When NaLiCuAs in Ama2 is calculated with PBEsol+U, the mean electron effective mass is 0.37 electron masses.
When F6 Pd1 Sr1 in R-3m is calculated with DFT (r2SCAN) (remark: doubtful), the mean electron effective mass is 1.55 electron masses.
When RbNaSe in P4/nmm is calculated with HSEsol, the mean electron effective mass is 0.25 electron masses.
When Ca1 O6 Sr1 Zr2 in Pmn2$_1$ is calculated with DFT-PBEsol, the mean electron effective mass is 0.82 electron masses.